{"formula": "solid C2H6Cl3NOSi (SMILES CN(C)O[Si](Cl)(Cl)Cl)", "case": "molecular crystal in the P21/c structure, primitive cell of 8 formula units", "xc": "rev-vdW-DF2", "density [g/cm³]": 1.624, "lattice constant along the unique axis [Å]": 7.421}
{"formula": "tetragonal (P42/nmc) HfO2 with Lu on 18.8% of the cation sites and compensating vacancies on 4.69% of the O sites", "case": "stress-free, one quasi-random Hf26Lu6O61 cell", "xc": "r²SCAN+rVV10", "remark": "the tetragonal cell is distorted, and is tetragonal only on average; nearer to cubic than to tetragonal", "density [g/cm³]": 10.440, "effective polar phonon frequency [cm-1]": 257}
{"formula": "Pca21-phase Hf0.5Zr0.5O2 doped with 6.25% Al and 3.12% Ce (cation-site basis) and containing 1.56% compensating O vacancies (O-site basis)", "case": "fully relaxed, single Zr15Hf14Al2CeO63 SQS", "xc": "r²SCAN+rVV10", "density [g/cm³]": 7.889, "effective polar phonon frequency [cm-1]": 297}
{"formula": "Hf0.5Zr0.5O2 (polar orthorhombic, No. 29) doped with Y and Ta on 3.12% and 3.12% of the cation sites respectively", "case": "fully relaxed, single Hf15Zr15YTaO64 SQS", "xc": "r²SCAN+rVV10", "density [g/cm³]": 8.250, "effective polar phonon frequency [cm-1]": 307}